Compound  System  Functional  Remark  CTL (+1/-1) referenced to the VBM of single-layer WS2 [eV]  (+1/-1) CTL below the CBM of monolayer WS2 [eV]  Thermodynamic charge-state transition energy (+1/-1) measured from the valence band top of amorphous HfO2 [eV]  Conduction band minimum of amorphous HfO2 minus the (+1/-1) charge transition level [eV]
interstitial H near the interface of amorphous HfO2 on monolayer WS2  5.6 Å into the amorphous HfO2 from interface 2, bonded to 1 O at charge +1, bonded to 3 Hf at charge -1  HSE06+D3(BJ)  one site in one model; one charge is only metastable; its depth differs with its charge; this method missed its lab check  2.62  -0.55  3.92  1.63